DFT results

hydroxylated monoclinic ZrO₂(001), with 7.5 bridging OH per nm², reaction O-Zr(C5H5)(NMe2)2* + H2O → O-Zr(C5H5)(NMe2)(OH)* + HNMe2 (co-reactant's ligand exchange; following O-H* + ZrCp(NMe2)3 → O-Zr(C5H5)(NMe2)2* + HNMe2; the grafted Zr is bonded to two O and one OH of the surface), simulation cell of area 1.07 nm²
functional: r2SCAN+rVV10
saddle-point distance R(H···N) of the bond formed in the reaction: 2.03 Å
saddle-point distance R(Zr···O) of the bond formed in the reaction: 2.35 Å
TS bond length of the scissile O-H bond: 0.98 Å
transition-state Zr-N bond length, shorter of the two bonds broken: 2.37 Å
interatomic Zr-N distance at the TS for the longer of two bonds that break: 2.80 Å